Simulation summary

When the reaction Hf(NEtMe)4 → Hf(NEtMe)3* + NEtMe* (Hf(NEtMe)4 = tetrakis(ethylmethylamido)hafnium) at a full inhibitor layer of acetylacetone (enol) (bound by Hacac → C5H7O2* + ½ H2; 2.7 per nm²) on clean Cu(111) surface (10 Pa gas pressure, 1.48 nm² cell) is calculated with transition-state theory on optB88-vdW//r²SCAN+rVV10 (remark: not checked against measurements; from a constrained structure, not a true saddle; the inhibitors move aside, over an unknown barrier; the top may be a constrained point on the way into the layer; with estimated vibrations), the Arrhenius activation energy for reaction from the adsorbed state (250 °C) is 1.00 eV, the log10[k(250 °C)/s⁻¹] for the adsorbed precursor state reacting is 3.5 and the log10 of the reactive uptake coefficient at 250 °C is -3.8. When gaseous SF3 is calculated with PBE0-D3(BJ), the molecular dipole moment is 0.64 D, the HOMO level is -8.55 eV, the calculated HOMO–LUMO gap is 4.06 eV, the ZPE is 18.8 kJ mol⁻¹, the S° at T = 298 K is 297 J/(mol K) and the harmonic ν̃ of the most intense IR band is 721 cm^-1. We ran ωB97M-V/SMD//B3LYP-D4 on the first TS of the aqueous Ti(OH)3-OTi(OH)3 + NH3 reaction (Ti-O bond breaking, cluster model of TiO2) (3 further explicit waters, etchant at 1 mol/L, a path on which the metal first binds the new group; at this point: Ti-N forms) and found that its Ti(central)–O(leaving) Wiberg index is 1.03, its partial charge on the central Ti from IAO population analysis is 1.50 e, its net atomic charge of the leaving O from IAO population analysis is -0.73 e and its Wiberg bond order of the Ti–N bond being formed is 0.07. When substitutional arsenic on the germanium site in alpha-germanium selenide [Pnma, No. 62] (Δμi = 0 for all elements, relative to the elemental phases) is calculated with r²SCAN+rVV10 with HSE06 band edges (remark: not checked against measurements), the ΔHf (EF = E_VBM + Eg/2) is 0.84 eV and the preferred defect charge q with the electron chemical potential at mid-gap is 1 e. When cubic Laves phase Ni2Sc is calculated with r²SCAN + Boltzmann transport with electron-phonon scattering (remark: this method missed its lab check), the resistivity due to electron-phonon scattering at 295 K is 26.7 μΩ·cm and the phonon-limited electron mean free path at 295 K, calculated as ρλ divided by the phonon-limited resistivity is 5.23 nm. We ran harmonic transition-state theory on RPBE//rev-vdW-DF2 on the reaction CNH* → NH* + C* on Si-terminated TiSi(210) (axes b < c < a) (remark: the surface itself rearranges) and found that its log10 kb (s⁻¹ per site, unit coverages) at 300 °C is -1.3. We ran HSE on gallium at an interstitial site in hafnium silicate (HfSiO4) [I41/amd, No. 141] (most stable configuration on the diffusion path) (remark: not checked against measurements) and found that its ΔV_rel (q = +3, EF = EV) is 11.4 Å^3 and its relaxation volume for q = +3, EF at the CBM is 23.2 Å^3. When the reaction O-H* + GaEt3 → O-GaEt2* + C2H6 (first ligand exchange) on hydroxylated (111) surface of bixbyite-type In2O3, bearing 3.4 bridging OH groups per square nanometre (1.78 nm² simulation cell) is calculated with RPBE//r²SCAN+rVV10 (remark: r2SCAN+rVV10 missed its lab check on barriers), the barrier height referenced to the adsorbed state is 0.67 eV, the relative energy of the transition state (zero = separated reactants) is 0.84 eV, the reverse activation energy from the adsorbed products is 1.73 eV and the overall activation energy, largest rise from any state to a later one, with desorption included is 0.84 eV. We ran HSE on vanadium (V, which isn't a vacancy) on Be's site in wurtzite BeO [P63mc] (remark: this method missed its lab check on levels) and found that its zero-phonon line (ZPL) for hole capture at q = 0 is 5.23 eV, its lattice relaxation energy for hole capture by the 0 charge state is 1.21 eV, its average vibrational quantum for hole capture by a center of charge 0 is 103 meV, its lower bound to the Huang-Rhys S factor for hole capture at a centre in charge state 0 is 11.8, its classical barrier for nonradiative hole capture in charge state 0 is 3.33 eV and its PL band maximum ħω_max for radiative capture of a VBM hole in charge state 0 is 4.02 eV. When a freestanding (111)-oriented ZrO2 thin film 5 cation layers thick, cut from the ferroelectric orthorhombic Pca2_1 phase (polar c axis, coverage of 1 H2O per 46 Å² on each face) is calculated with r²SCAN+rVV10 (remark: not checked against measurements; includes the effect of the field from its faces' net charge; it may have no barrier to the lower form; only metastable), the surface excess energy per unit area relative to the parent crystal and gaseous H2O at 0 K, averaged over both sides is 1.004 J/m², the energy above the monoclinic bulk (space group P21/c), with H2O referenced to the free molecule at 0 K is 321.6 meV per cation and the E − E_min (E_min: lowest energy found for this film) is 11 meV per cation. When the reaction Cl(surface) + 1/2 F2(g) → F(surface) + 1/2 Cl2(g) on mixed Cl/F-terminated Si(100)-(2×1), made from the one-Cl-per-dimer-atom surface by replacing 0.8 Cl per nm² with F (in-plane supercell area: 1.18 nm2) is calculated with rev-vdW-DF2//r²SCAN+rVV10 (remark: r2SCAN+rVV10 missed its lab check on metals), the mean differential reaction energy over the range from zero to this coverage is -1.98 eV. When a silicon dangling bond back-bonded to three carbon atoms near the interface of Al2O3 with the (0001) face of 4H-SiC (0.8 Å into the 4H-SiC from interface 1, the Si face, (0001), of 4H-SiC against Al2O3, total charge +1, reaction: Si-H + H on an anion → bare Si + H2) is calculated with r²SCAN (remark: one path at one site in one model; only H's modes are counted, with one too many at the saddle; the same calculation in HSE06 missed its lab check), the vibrational zero-point term in the forward activation barrier for ¹H is -0.143 eV, the zero-point energy correction to the forward activation energy, with deuterium is -0.101 eV, the zero-point shift of the backward barrier, protium is 0.021 eV, the zero-point energy correction to the reverse barrier for deuterium is 0.015 eV, the reaction ZPE change, products minus reactants, with ¹H is -0.164 eV and the ZPE correction to the reaction energy (D) is -0.116 eV.